Simulation summary

Calculations on the N–H complex (N_i–H_i) in monoclinic HfO2 (charge +2, C1 symmetry, local vibrational mode: the 3rd highest of 4, a bend or wag of H across its bond to N) with PBEsol at r²SCAN's lattice (remark: the structure may be metastable in r2SCAN) yield a harmonic wavenumber of 1261 cm-1.

With transition-state theory on rev-vdW-DF2//r²SCAN+rVV10, we obtain for the reaction O-H* + AlMe3 → O-AlMe2* + CH4 (AlMe3 = trimethylaluminium) at a full inhibitor layer of (dimethylamino)trimethylsilane (bound by SiMe3(NMe2) + H* → SiC3H9* + C2H7N; 2.8 per nm²), less one molecule per cell, on amorphous SiO2 with 4.1 OH per 100 Å² of surface (A = 1.45 nm², P = 10 Pa) (remark: not checked against measurements; one patch of a glass that a learned potential made; the slab has a lower form; with estimated vibrations) a log10 of the net rate per site in s⁻¹, ignoring competing reactions (150 °C) of -0.7, a log10 of the net rate per site in s⁻¹, ignoring competing reactions (250 °C) of -0.9 and a log10 of the net rate per site in s⁻¹, ignoring competing reactions (350 °C) of -1.1.

Calculations on an isolated neutral Ni–Hg atom pair (lowest-energy electronic state found) with scalar-relativistic r²SCAN yield a highest occupied orbital energy (1.4 Å apart) of -4.20 eV, a highest occupied orbital energy (1.5 Å apart) of -4.14 eV, a highest occupied orbital energy (1.6 Å apart) of -4.01 eV, a highest occupied orbital energy (1.8 Å apart) of -3.77 eV, a highest occupied orbital energy (2 Å apart) of -4.41 eV and a highest occupied orbital energy (2.2 Å apart) of -4.31 eV.

Calculations on an O atom (neighbours Ga at 1.88 Å (which has 4 O), In at 2.19 Å (7 O), In at 2.19 Å (6 O); 3.26 Å from the defect) at an O vacancy holding one H (charge +1; as H on metal; the missing O was bonded to 2 Ga and 1 Zn; nearest metals Ga at 1.7 Å, Zn at 1.8 Å, Ga at 2.1 Å, Zn at 3.6 Å and In at 3.6 Å) in amorphous InGaZnO4 quenched at 3 K/ps with r²SCAN ΔSCF (remark: not checked against measurements; a learned potential made the glass; includes a lasting rearrangement of the glass; without the cell's charged background, about 0.2 eV higher per unit of positive charge) yield a core-level O 1s binding-energy shift (relative to its element's mean in the defect-free film) of -0.52 eV.

With LAK on r²SCAN geometries, we obtain for an O atom (bonded to 2 In and 1 Ga at 1.80 to 2.16 Å) in indium gallium oxide (amorphous, 1 In per 1 Ga) (pristine, quenched model 4) (remark: such values missed their lab check; a learned potential made the glass) a quadrupole coupling C_Q of ¹⁷O of 4.15 MHz.

With transition-state theory on ωB97M(2)//PBE0-D3(BJ), we obtain for the gas-phase reaction P(NEtMe)3 → PH(NEtMe)2 + MeN=CHMe (remark: not checked against measurements) a log10 of the high-pressure rate constant in s⁻¹ (200 °C) of -17.2, a log10 of the high-pressure rate constant in s⁻¹ (300 °C) of -11.8 and a log10 of the high-pressure rate constant in s⁻¹ (400 °C) of -8.0.

With r²SCAN, we obtain for a substitutional nitrogen impurity (N_O) in amorphous In-Ga-Zn-O of composition In:Ga:Zn = 2:1:1 (oxygen site, original nearest neighbors: Ga 1.79 Å, Zn 1.93 Å, In 2.08 Å) (remark: a learned potential made the glass; not checked against measurements, and a related check on crystals missed; a single hole may be bound too weakly; one site in one model) a transition level below conduction band (+1/0) of 0.48 eV, a transition level below conduction band (0/-1) of -0.16 eV, a transition level above valence band (+1/0) of 0.78 eV and a transition level above valence band (0/-1) of 1.42 eV.

With r²SCAN + spin-orbit coupling + Boltzmann transport with a constant mean free path, we obtain for Li2 Pd1 Sb1 [F-43m] (crystal structure from r2SCAN) (remark: the same calculation in r2SCAN missed its lab check) an ordinary weak-field Hall coefficient at 295 K (negative if electron-like) of 2.65 ×10⁻¹⁰ m³/C.

With B3LYP-D4/C-PCM with 12 explicit outer waters, we obtain for [Fe(C3H4N2)(H2O)5]²⁺(aq) (octahedral, quintet, ligand bound by 1 ring N, protonated at ring N; ligand, in any protonation state: imidazole) a mean bond length from Fe to the ligand's ring N of 2.124 Å, a mean bond length from Fe to water of 2.186 Å, a number of hydrogen bonds donated to the outer waters of 10 and a number of hydrogen bonds accepted from the outer waters of 1.

Calculations on hydrogen at an interstitial site near the junction of orthorhombic-phase Hf0.5Zr0.5O2(100) and amorphous SiO2 (2.7 Å from interface 2 in a-SiO2, bonded to 1 O for q = +1 and to 1 Si + 1 Zr for q = -1) with HISS (remark: one site in one model; shallow levels aren't counted; its depth differs with its charge) yield a stable charge with the Fermi level at the VBM of orthorhombic Hf0.5Zr0.5O2 of 1 e and a stable charge with the Fermi level at the CBM of orthorhombic Hf0.5Zr0.5O2 of -1 e.

Calculations on a Ga atom (neighbours O at 1.82, 1.85, 1.85 and 1.86 Å; nearest metal Ga at 3.06 Å; 2.46 Å from the defect) at interstitial H (charge 0; as H on metal; nearest metals Zn at 1.7 Å, Ga at 2.0 Å, Zn at 2.3 Å, Ga at 2.5 Å and Ga at 3.4 Å) in amorphous In-Ga-Zn oxide (In:Ga:Zn = 1:1:2) with HSE06 on r²SCAN geometries (remark: a learned potential made the glass; the structure isn't a minimum in HSE06; this form is never the stable one in HSE06) yield a net s spin on the atom (in its PAW sphere) of -0.002 electrons, a net p spin on the atom (in its PAW sphere) of -0.003 electrons and a net d spin on the atom (in its PAW sphere) of -0.001 electrons.

With DD-PBE0 on HSE06 geometries, we obtain for an O-site vacancy (VO) in hexagonal La2O3 (charge -1, spin 1/2, on the O site with 6 La at a mean 2.73 Å, about C3v symmetry, nucleus: La with 7 O at 2.31 to 2.75 Å, 3.98 Å from the atom with the most spin, mean of 3 alike) (remark: this charge is never the stable one; the defect's images may have set the spin's place) a net spin on the atom (in its Voronoi cell) of 0.005 electrons.